Calculated properties

Compound	Symmetry	Case	Theory	E_form [eV per atom]
LiPaO3	R-3	-	DFT (r2SCAN)	-3.21
KNa2BiF6	Pmn2_1	-	r2SCAN+rVV10	-2.86
Cs6Tl2Pb3Sn4	P1	-	DFT (r2SCAN)	-0.33
Cr(SO4)F	C2/c	-	r2SCAN+U	-2.04
GaCrVF6	R3	-	r2SCAN+U	-2.68
NaNi2TeO6	C2	-	DFT (r2SCAN)	-1.28
SrGeIrO6	P312	-	hybrid DFT (HSE06)	-1.54
Li2GaMoO4	Cc	-	r2SCAN+U	-2.12
NaMnH3	R-3m	-	DFT (r2SCAN)	-0.14
Sb4Te3	R-3m	-	r2SCAN+rVV10	-0.09
Rb2BaPo2	P-3m1	-	DFT (r2SCAN)	-1.33
Li2NdIn	Fm-3m	-	DFT (r2SCAN)	-0.41
Gd2C	R-3m	-	DFT (r2SCAN)	-0.33
KAgBi2O4	C2/m	-	DFT (r2SCAN)	-1.10
tetragonal LiLuF4	-	-	r2SCAN+U	-4.02
MnTc(BO3)2	R-3	-	r2SCAN+U	-2.30
MnCr2O6	P-31m	-	r2SCAN+U	-1.87
NaLuS2	C2/m	-	DFT (r2SCAN)	-2.07
PaMg2	I4/mmm	-	DFT (r2SCAN)	0.17
SmBi3	Im-3m	-	r2SCAN+rVV10	-0.37
Rb4ZnFe2GeS8	P2	-	DFT (r2SCAN)	-1.05
BaFe2O4	P-31m	-	r2SCAN+U	-2.16
Zr8Mo4O15(O2)(PO4)8	P1	-	r2SCAN+U	-2.84
Sr2BiScO6	P2_1/c	-	r2SCANh	-2.67
CsAgMnF6	F-43m	-	r2SCAN+U	-2.44
NbBr4	Fdd2	-	r2SCAN+D4	-0.99
Ti4Cu2Al3B10	Cmmm	spin-restricted	DFT (r2SCAN)	-0.72
Co2Cr9S16	R3m	-	DFT (r2SCAN)	-0.93
Mg2IrSn	F-43m	-	DFT-PBE	-0.21
LuHf2TaO8	P1	-	DFT (r2SCAN)	-3.63
CsCrF4	P-62m	-	DFT (r2SCAN)	-3.16
Sr4Ni2O3(AsO4)2	R-3m	-	DFT (r2SCAN)	-2.21